Computed values

[DD-PBE0 on HSE06 geometries] silicon, vacancy–hydrogen defect pair (V_Si–H_i), charge 0, spin 1/2, about Cs symmetry, nucleus: Si with 3 Si at 2.35 to 2.49 Å, 3.72 Å from the atom with the most spin, mean of 2 alike: Voronoi spin population of the atom = 0.024 electrons
[r2SCAN with half a core hole] low-density amorphous structure of InGaZnO4 at 5.24 grams per cubic centimetre, O atom (of a hydroxyl; neighbours Zn at 2.03 Å (which has 4 O), Zn at 2.11 Å (4 O), Zn at 2.12 Å (4 O); H at 0.971 Å; 0.97 Å from the defect) at interstitial H (charge +1; as a hydroxyl; nearest metals Zn at 2.5 Å, Zn at 2.6 Å, Zn at 2.6 Å, In at 2.7 Å and In at 3.2 Å), 1 eV broadening, energy scale calibrated to ZnO's measured peak (remark: such values missed their lab check; a learned potential made the glass; includes a lasting rearrangement of the glass): E_onset (O K-edge, σ = 0.25 Mb) = 533.88 eV, centroid energy of the O K-edge absorption spectrum between 528 and 548 eV = 539.85 eV, O K-edge XAS peak position (1st of 2 peaks) = 539.2 eV, O K-edge NEXAFS peak energy (2nd peak out of 2) = 541.2 eV
[ωB97M-V/SMD//B3LYP-D4 with no outer waters] [Cu(C2F3O2)(H2O)5]⁺ in aqueous solution, octahedral, doublet, ligand bound by 1 carboxyl O; ligand, in any protonation state: trifluoroacetate: Wiberg bond order of the Cu–O(carboxyl) bond = 0.22, minimum Cu–water Wiberg bond order = 0.07, WBI_max(Cu–OH₂) = 0.19
[r2SCAN+rVV10] vacancy-compensated Sr-doped HfO2 (monoclinic, P21/c) with 6.25% Sr on cation sites and 3.12% vacancies on O sites, clamped to the polar phase's (001) plane at 0% biaxial strain, in its own lowest orientation, one quasi-random Hf30Sr2O62 cell: mean Sr charge state from Bader partitioning, positive for electron loss = 1.59 e, mean Hf charge state from Bader partitioning, positive for electron loss = 2.71 e, mean O charge state from Bader partitioning, positive for electron loss = -1.36 e
[HSE06 ΔSCF on r2SCAN geometries] monoclinic HfO2 (P21/c), interstitial B, charge -1, atom: Hf with 7 O at 2.12 to 2.27 Å and 1 B at 2.31 Å, 2.3 Å from the defect (remark: such values missed their lab check, which had only other elements; the frozen core may make Hf's shifts 10 to 20% too large): ΔBE(Hf 4f) vs. defect-free bulk = -1.25 eV
[CCSD(T)//ωB97X-D3(BJ)] the gas-phase dissociation Pb(OH)3 → Pb(OH)2 + OH (remark: not checked against measurements): BDE(0 K) = 0.84 eV
[rev-vdW-DF2] surface reaction SiOC(CH3)(CHC(CH3)(O))(ads) → acac(ads) + Si(ads) on Ru(10-15), acac: acetylacetonate: breaking O-Si bond distance at the TS = 2.93 Å, magnitude of the imaginary frequency at the transition state in the rigid-slab approximation = 66 cm⁻¹, net Bader charge of the adsorbate at the transition state = -0.40 e, ΔZPE‡ (forward) = 0.00 eV
[transition-state theory on ωB97M-V//r2SCAN+rVV10] a-Al2O3 (7.2 OH/nm²), Mo(CO)6 adsorbed on a full inhibitor layer of acetylacetone (enol) (bound by Hacac + OH* → C5H7O2* + H2O; 3.6 per nm²), 1.11 nm² cell, gas at 10 Pa (remark: not checked against measurements; one patch of a glass that a learned potential made; the slab has a lower form; with estimated vibrations): log10 of the equilibrium fractional coverage by the intact molecule at 250 °C, ignoring reactions = -8.3